YSc6N7 (C2/m), -2% biaxial strain in the (010) plane; DFT (PBEsol); energy relative to the unstrained cell 14.40 meV/atom; mean in-plane stress, positive in tension -9.948 GPa
ZnCdMg2O4 (#99), +1.6% axial strain along [110] at fixed cross-section; DFT (PBEsol); energy relative to the unstrained cell 1.778 meV/atom; uniaxial stress, positive in tension 3.610 GPa